First-principles data

AlGa₃S₄F₄ (P3m1, #156) was studied in r²SCAN+D3(BJ), where its atomic volume equals 19.1 Å^3/atom.

WOCl₄ (P-1, #2) was studied in r²SCAN+D3(BJ), where its computed band gap equals 2.14 eV.

Within PET-MAD-S 1.6 (machine-learned potential), Ga₂Al₄N₃P₃ (Cm, #8) is found to have a bulk modulus of 125 GPa.

Within PET-OMat-S (machine-learned potential), BaSrBr₂I₂ (Imma, #74) is found to have a formation energy per atom of -2.08 eV per atom.

Within r²SCAN, Mg₂YCu₂ (I4/mmm, #139) (remark: without LO-TO splitting) is found to have a maximum zone-center phonon frequency (no LO-TO splitting) of 331 cm⁻¹.

Within MACE-MPA-0 (machine-learned potential), Ni₅AgSn₂ (Amm2, #38) is found to have a bulk modulus of 140 GPa.

Cs2RuBr6 (Fm-3m) was studied in r²SCAN, where its atomic volume equals 34.5 Å^3/atom.

W₂Nb (Cmmm, #65) was studied in AM05, where its electronic density of states near the Fermi level (within about 0.2 eV) equals 0.429 states/eV per atom.

Within PET-MAD-S 1.6+D3(BJ) (machine-learned potential), NaAgSe (Cmme, #67) (remark: doubtful: it relaxed to a cell whose proportions differ from the given one's by over 8%) is found to have an atomic volume of 26.2 Å^3/atom.

YZrZn₂ (Fm-3m, #225) was studied in rev-vdW-DF2, where its electronic density of states near the Fermi level (within about 0.2 eV) equals 1.098 states/eV per atom and its average band velocity magnitude at E_F equals 2.355 10⁵ m/s.

Sr6HfO8 (Fm-3m) was studied in r²SCAN, where its atomic volume equals 17.3 Å^3/atom.

Within PBEsol, Ga₃BN₂As₂ (Cm, #8) is found to have a formation energy per atom of -0.17 eV per atom.

Within LDA, SrYAl₄ (F-43m, #216) is found to have a softest optical mode frequency at q = 0 (negative if unstable) of 140.0 cm⁻¹.

Mg3Zn5O8 (P3m1) was studied in PET-MAD-S 1.6 (machine-learned potential), where its atomic volume equals 11.8 Å^3/atom.

Within rev-vdW-DF2, MgAg₂SiSe₄ (I-42m, #121) (uniaxially strained by +3% along [001], zero transverse strain) is found to have a computed band gap of 0.57 eV.

Within LDA (VWN), Y2PtP (Amm2) (on the lattice of Ca2PtP) is found to have an electronic density of states near the Fermi level (within about 0.2 eV) of 0.527 states/eV per atom and an average band velocity magnitude at E_F of 3.399 10⁵ m/s.

Within HSE06, AgZnVO₄ (I-4, #82) ((100)-plane biaxial strain: +0.8%) is found to have a computed smallest valence-to-conduction band gap at the same k-point of 4.139 eV, an E_strained − E_unstrained of 0.463 meV atom⁻¹ and a mean in-plane stress σ_∥ (positive = tensile) of 0.604 GPa.

SrSiF₆ (R-3, #148) (lattice fixed to that of CaSiF₆) was studied in r²SCAN, where its average nearest-neighbor distance equals 1.786 angstrom and its average Sr-site bond length (6 nearest neighbors) equals 2.446 angstrom.

Within CAM-B3LYP, wurtsalt ZnZrN₂ (P3m1, #156) is found to have a computed smallest valence-to-conduction band gap at the same k-point of 6.988 eV.

Within HISS, FrAuS (Cmcm, #63) is found to have a computed band gap of 2.92 eV.

GaAl₂N₃ (P3m1, #156) (uniaxially strained by -3% along [0001], zero transverse strain) was studied in r²SCAN, where its E_strained − E_unstrained equals 14.42 meV atom⁻¹ and its σ (uniaxial, tension positive) equals -14.22 GPa.

Within HSE06, VGa (Cmcm, #63) ((001)-plane biaxial strain: +0.75%) is found to have an atomic volume of 14.0 Å^3/atom.

Within HISS, HfTa₂Nb₃N₆ (P-6m2, #187) is found to have a computed band gap of 0.00 eV.

Within PBEsol, Li2PbSSe2 (Cmc21) is found to have a softest optical mode frequency at q = 0 (negative if unstable) of 33.68 cm⁻¹.